Within rev-vdW-DF2, HfCp(NMe2)3 adsorbed on bare Pt(111) (coverage 0.94 per nm², intact) is found to have a shortest bond from adsorbate N to surface Pt of 2.15 angstrom.